First-principles data

Formula; Space group; Case; Theory; Remark; Result
the reaction MoO2Cl2* + SiI3* → MoO2Cl* + SiClI3* on Mo/Si-terminated tetragonal MoSi2(110); -; -; optB88-vdW//rev-vdW-DF2; this method puts whole depositions too far uphill; reaction energy (each species adsorbed separately) 0.57 eV
bilayer of GaSe-type In2SSe (S-In-In-Se from the bottom) in AbbA BccB stacking; -; site letters run upward through the stack, cations lowercase and anions uppercase; rev-vdW-DF2 with spin-orbit coupling; not checked against measurements; "valence band maximum relative to the vacuum above (at 0.19 of the way from Γ to K) -5.828 eV; share of the valence band maximum on layer 1 from the bottom 61 %; share of the valence band maximum on layer 2 from the bottom 39 %; conduction band minimum relative to the vacuum above (at Γ) -4.780 eV; share of the conduction band minimum on layer 1 from the bottom 34 %; share of the conduction band minimum on layer 2 from the bottom 66 %"
Ca-Ti codoped zincblende Al0.67Sc0.33N with 8.33% and 8.33% of the cations replaced, respectively; -; no applied stress, one SQS realization with cell contents Al24Sc16Ti4Ca4N48; HSE06 on r2SCAN+rVV10 geometries; not checked against measurements; "highest filled level relative to the wurtzite phase's (aligned at the anions) -0.14 eV; lowest empty level relative to the wurtzite phase's (aligned at the anions) 0.02 eV"
gas-phase dissociative electron attachment e⁻ + Ru(CO)3(NCMe) → Ru(CO)2(NCMe)⁻ + CO; -; NCMe: acetonitrile; ωB97M-V//ωB97X-D3(BJ); not checked against measurements; thermochemical threshold energy at 0 K 0.08 eV
adsorbed SiH2I2 on clean In0.5Ga0.5As(110); -; coverage 0.69 per nm², reacted: split into SiH2I (on As) and I (on In), 1 I-Si bond opened; HSE06-D3//r2SCAN+rVV10; "the same calculation in r2SCAN+rVV10 missed its lab check; the alloy is an ordered stand-in; other products may be lower"; reactive adsorption energy from the gas (negative if exothermic) -2.23 eV
cubic SrTiO3 (Pm-3m) with La at 3.7% of the Sr positions and a dopant density of 6.2 × 10²⁰ /cm³; -; periodically doped with neutral impurities, r2SCAN cell parameters from before doping, excluding SOC; DFT-r2SCAN; "not checked against measurements; forms that distort the whole host were lower"; number of free electrons per dopant 1
a single Sn adatom on Hf(0001); -; -; DFT-PBEsol; -; "distance to the nearest Hf atom (at its lowest site) 2.93 Å; height above the clean surface's outermost atom (at its lowest site) 2.30 Å; magnitude of its Hirshfeld spin moment (at its lowest site) 0.00 μB; energy in the hcp hollow less that in the fcc hollow -0.145 eV"
CH2CHCH2* → CH2CHCH* + H* on the Ni-terminated δ-Ni2Si(100) surface (b < a < c setting) with 11.5 Si/nm² preadsorbed; -; lateral cell area: 1.05 nm²; RPBE//rev-vdW-DF2; "not checked against measurements; the surface itself rearranges; the layer rearranges into a higher form than its reference, and a lower one may exist"; reaction energy (each species adsorbed separately) 0.29 eV
W(110) (clean surface); -; "surface W atom (bonded to H and 10 W, and to C and Al of the adsorbate; 0.1 Å above the adsorbate-free surface's top heavy atom) beside intact adsorbed AlEt3, adsorption density 0.88 nm⁻²"; PBEsol ΔSCF on r2SCAN+rVV10 geometries; "its lab check passed, but had no case like this; at best metastable, as a reacted form is lower"; "core-level W 4f7/2 binding energy (from the Fermi level, calibrated to one measured line) 31.26 eV; core-level W 4f7/2 binding-energy shift (relative to the substrate's own line) -0.13 eV"
gaseous SiCl3(iPr-amd); -; name: trichloro(N,N'-diisopropylacetamidinato)silane; G0W0@ωB97X-D3(BJ)//ωB97X-D3(BJ); -; "binding energy of occupied level 7 (counted from the highest, with levels of like energy grouped) 12.3 eV; binding energy of occupied level 8 (counted from the highest, with levels of like energy grouped) 12.8 eV; binding energy of occupied level 9 (counted from the highest, with levels of like energy grouped) 13.1 eV; binding energy of occupied level 10 (counted from the highest, with levels of like energy grouped) 13.2 eV; binding energy of occupied level 11 (counted from the highest, with levels of like energy grouped) 13.5 eV; binding energy of occupied level 12 (counted from the highest, with levels of like energy grouped) 13.8 eV"
aqueous cleavage of the Si-O bond of Si(OH)3-OAs(OH)2 (a cluster model of arsenic-doped oxide) by two HF; -; microsolvated by 3 additional H2O, c(preassociated etchant) = 1 mol/L, associative path; ωB97M-V/SMD//B3LYP-D4; this method missed its lab check; "electronic energy of the reactant complex relative to the separated reactants -50.9 kJ/mol; electronic energy of the first transition state relative to the separated reactants (Si-F forms) -15.6 kJ/mol; electronic energy of the first intermediate relative to the separated reactants (adduct) -45.9 kJ/mol; electronic energy of the second transition state relative to the separated reactants (2 H transfers) -30.6 kJ/mol; electronic energy of the second intermediate relative to the separated reactants (adduct) -44.6 kJ/mol; electronic energy of the third transition state relative to the separated reactants (Si-O breaks) -39.4 kJ/mol"
vacancy of Pt beside an adatom of H in free-standing monolayer 1T-PtSe2; -; -; DFT-HSE06; "the same atoms are lower as another defect; such sites, shapes and spins missed their lab check"; "height of the H atom above the sheet's outer atomic plane (charge +1) 1.27 Å; Bader charge of the H atom (charge +1) -0.06 e; net spin moment (charge 0) 1 μB; distance from the H atom to its nearest neighbour, Se (charge 0) 1.49 Å; height of the H atom above the sheet's outer atomic plane (charge 0) 1.13 Å; Bader charge of the H atom (charge 0) -0.09 e"
HfZrO4; Pc; N_O-F_O complex, polar orthorhombic phase, Hf and Zr in alternate (001) planes, charge +1, spin 1/2, on the O site with 1 Hf and 2 Zr at a mean 2.11 Å and the O site with 2 Hf and 1 Zr at a mean 2.11 Å, about C1 symmetry, nucleus: O with 2 Hf at 2.14 to 2.23 Å and 2 Zr at 2.14 to 2.26 Å, 2.79 Å from the atom with the most spin; r2SCAN on HSE06 geometries; this charge is never the stable one; "quadrupole coupling eQVzz/h of ¹⁷O -1.61 MHz; net spin on the atom (in its Voronoi cell) 0.026 electrons"
Ge4SeS3; P-1; Ti_i, atomically ordered alloy; r2SCAN+rVV10 with HSE06 band edges; "a lower state may be missing; less sure for a partly filled d or f shell; a charge may not be stable"; "transition level above valence band (+4/+3) 0.16 eV; transition level below conduction band (+4/+3) 1.46 eV; transition level above valence band (-1/-2) 1.38 eV; transition level below conduction band (-1/-2) 0.24 eV"
alpha-quartz SiO2; P3221; N_O-Hf_Si complex, charge +1, spin 1, about C1 symmetry, nucleus: N with 1 Si at 1.81 Å and 1 Hf at 2.33 Å, part of the defect and with the most spin; r2SCAN on HSE06 geometries; -; "quadrupole coupling eQVzz/h of ¹⁴N -4.66 MHz; net spin on the atom (in its Voronoi cell) 1.818 electrons"
θ-Al2O3; C2/m; interstitial H next to interstitial H, charge +1, spin 1/2, about C1 symmetry, nucleus: O with 3 Al at 1.77 to 1.87 Å, 2.19 Å from the atom with the most spin; r2SCAN on HSE06 geometries; "this charge is never the stable one; in a test radical the isotropic part was over 25% off the all-electron value"; "isotropic ¹⁷O hyperfine coupling a -42.9 MHz; axial ¹⁷O hyperfine coupling b (A∥ = a + 2b) -8.15 MHz"
a single W adatom on Cu(111) with Ti in a quarter of its top layer; -; -; transition-state theory on r2SCAN+rVV10; "not checked against measurements; the adatom is metastable, as it's lower once it enters or rearranges the surface; the added element's arrangement is assumed; only a scale, as the barrier is under 3 kT"; "rate per path of hopping in the easiest direction (100 °C) 6.2e+10 s⁻¹; rate per path of hopping in the easiest direction (250 °C) 1.3e+11 s⁻¹; rate per path of hopping in the easiest direction (400 °C) 2e+11 s⁻¹"
SiO2 on strained Si0.5Ge0.5(001), lattice-matched in-plane to Si; -; Si dangling bond (backed by two Si and one Ge, a centre of the Pb family) near the interface, 0.9 Å into the Si0.5Ge0.5 from interface 1, total charge 0, reaction: Si• + NH3 → Si-NH2 + H; DFT-r2SCAN; "one path at one site in one model; the bonds that change differ from those named; the released atom ends up bonded, not free; may include a change elsewhere in the stack; the products have a lower arrangement; not checked against measurements"; reverse barrier 0.58 eV
interstitial In near the interface of amorphous SiO2 on amorphous InGaZnO4 (model 2); -; 3.7 Å into the amorphous SiO2 from interface 2, bonded to 4 O at charge +3, bonded to 1 O at charge +1, Fermi level at the VBM of amorphous InGaZnO4, against tetragonal In; DFT-HSE06; "one site in one model; a hybrid's energy for a metal is a doubtful reference; not checked against measurements"; formation energy (charge +1) -3.02 eV
Sr-doped rutile TiO2 with 1 Sr replacing Ti and 1 O vacancy per 12 formula units; -; lowest-energy ordering found, stress-free lattice, symmetry P1, ideal rutile axes chosen so that a ≤ b, single domain, mechanically clamped response at 0 K; r2SCAN+rVV10 with PBEsol's Born charges and ε∞; "this method missed its lab check; the rutile cell is probably only metastable; the rutile cell is partly reconstructed; the rutile cell can't hold a distortion that may lower it; the cell is polar, so this may be a frozen ferroelectric's response; undoped rutile TiO2 comes out much too soft"; "mean static permittivity 61.6; static permittivity along a 57.6; static permittivity along b 67.4; static permittivity along c 59.7"
Pmc21 MgZnO2 doped with 2.6×10^21 cm^-3 Nb on Zn sites (12.5% substitution); -; ordered alloy, periodic neutral dopants, undoped r2SCAN lattice, site symmetry m, no SOC; DFT-r2SCAN; "not checked against measurements; the host is distorted throughout the cell; another form is close in energy, and other methods may prefer it"; "computed mean energy of the majority-spin Nb d level in the gap (above the valence band edge) 3.30 eV; computed bottom of the majority-spin Nb d level in the gap (above the valence band edge) 3.27 eV; computed top of the majority-spin Nb d level in the gap (above the valence band edge) 3.33 eV; filling of the majority-spin Nb d level in the gap 100 %; share on Nb of the majority-spin Nb d level in the gap 80 %"
Ru(0001)-p(2×2)-O (θ = 1/4, hcp sites); -; "C atom (bonded to H and 2 C, and to Ru of the surface; C-C 1.45 to 1.53 Å, C-surface Ru 2.18 Å; one of 2 alike) of intact adsorbed CpH, adsorption density 0.99 nm⁻²"; r2SCAN ΔSCF on r2SCAN+rVV10 geometries; "not checked against measurements; a bond of the surface opens"; "core-level C 1s binding-energy shift (relative to C bonded to H and 2 C in gaseous CpH, a mean over 2 such atoms, after adding the adsorbate-free surface's work function) -1.47 eV; initial-state part of the C 1s shift (relative to C bonded to H and 2 C in gaseous CpH, a mean over 2 such atoms, after adding the adsorbate-free surface's work function) 1.55 eV; final-state (screening) part of the C 1s shift (relative to C bonded to H and 2 C in gaseous CpH, a mean over 2 such atoms, after adding the adsorbate-free surface's work function) -3.02 eV"
formation of HCO* and OH* from HCOOH* on iridium (111) precovered with CO at an areal density of 3.9 × 10¹⁴ cm⁻²; -; lateral cell area: 1.03 nm²; harmonic transition-state theory on r2SCAN+rVV10//rev-vdW-DF2; the same calculation in rev-vdW-DF2 missed its lab check on clean surfaces' barriers; "log10 of the forward rate constant in s⁻¹ (200 °C) 8.3; log10 of the forward rate constant in s⁻¹ (300 °C) 8.9; log10 of the forward rate constant in s⁻¹ (400 °C) 9.4; log10 of the backward rate constant in s⁻¹ (300 °C, per site at unit coverages) 10.5"
monoclinic HfO2; -; W_i, μ_tot(q = +4) = 0 μB, μ_tot(q = +3) = 1 μB; DD-r2SCAN; "the spin is unsure; a lower electronic state was found; an unsure charge correction; the host also self-traps holes; such values missed their lab check"; "vertical emission energy if radiative (hole capture at charge +3) 1.72 eV; vertical photoionization energy (hole release from charge +4) 3.76 eV"